DFT results

Calculations on the band of the torsion of OH bonded to Si (one mode per cell) at the reacting site before the step O-Ru(C5H5)(CO)2* + H2O → O-Ru(OH)(CO)2* + CpH (earlier: RuCpEt(CO)2 binds at O-H and loses Et as C2H6) on α-cristobalite SiO₂(101) surface with 4.9 single silanol groups per nm² (simulation cell of 1.6 nm²) with rev-vdW-DF2 (remark: not checked against measurements; less sure, as it couples to atoms that were held) yield an infrared intensity I⊥ (per cell, field perpendicular to the surface plane) of 5.1 km/mol.